Simulation summary

r2SCAN gives an antimony substitutional on silicon in B2 RuSi (1 in 16) (remark: doubtful) a substitution energy E_sub of 2.9 eV.